DFT results

With r²SCAN+U+rVV10, we obtain for MnMgKCl6 (C2/c, No. 15) a nearest neighbours (Mn–Cl) of 2.32 Å, a nearest neighbours (Mg–Cl) of 2.41 Å and a nearest neighbours (K–Cl) of 3.04 Å.
With r²SCAN+U, we obtain for CrSb3P6O24 (R3, No. 146) a nearest neighbours (P–O) of 1.49 Å, a nearest neighbours (Sb–O) of 1.95 Å and a nearest neighbours (Cr–O) of 1.96 Å.